PBEsol ΔSCF on r2SCAN+rVV10 geometries predicts that a surface Ga atom (bonded to 4 O, and to F of the adsorbate; 1.1 Å below the adsorbate-free surface's top heavy atom) beside the adsorbed product of the step O-H* + WF6 → O-WF5* + HF on amorphous InGaZnO4 with a surface OH density of 6.9 nm⁻² (coverage 0.86 per nm²) (remark: its lab check passed, but had no case like this; one small patch, and a learned potential made the glass; the surface is metastable, as it has a lower form; the product may have lower forms) has a Ga 2p3/2 chemical shift referenced to the substrate's own Ga 2p3/2 line of 0.72 eV.

HSE06 ΔSCF on r2SCAN+rVV10 geometries predicts that a surface Ga atom (bonded to 3 N, and to N of the adsorbate; level with the adsorbate-free surface's top heavy atom; Ga-N 1.92 to 1.95 Å, Ga-adsorbate N 2.02 Å; one of 2 alike) beside the adsorbed product of the step Hf(NMe2)4 → Hf(NMe2)3* + NMe2* on bare GaN(10-10) (coverage 1.01 per nm²) (remark: its lab check passed, but had no case like this; the product may have lower forms) has a Ga 2p3/2 chemical shift referenced to the substrate's own Ga 2p3/2 line of 0.57 eV.

r2SCAN ΔSCF on r2SCAN+rVV10 geometries gives a surface Ga atom (bonded to 3 As, and to S of the adsorbate; 0.4 Å below the adsorbate-free surface's top heavy atom) beside intact adsorbed EtSH on bare, unpassivated (110) GaAs (coverage 0.74 per nm²) (remark: its lab check passed, but had no case like this) a Ga 2p3/2 chemical shift referenced to the substrate's own Ga 2p3/2 line of 0.08 eV, a Ga 2p3/2 BE shift from the substrate line (initial-state part only) of -0.13 eV and a ΔBE_final(Ga 2p3/2) vs. substrate peak of 0.21 eV.

PBEsol ΔSCF on r2SCAN+rVV10 geometries predicts that a surface Ga atom (bonded to 4 O, and to S of the adsorbate; 1.9 Å below the adsorbate-free surface's top heavy atom) beside the adsorbed product of the step OH* + EtSH → SEt* + H2O on hydroxylated β-Ga2O3(010) surface with 5.8 terminal and 5.8 bridging OH groups per nm² (coverage 0.73 per nm²) (remark: its lab check passed, but had no case like this; the product may have lower forms) has a Ga 2p3/2 chemical shift referenced to the substrate's own Ga 2p3/2 line of 0.03 eV.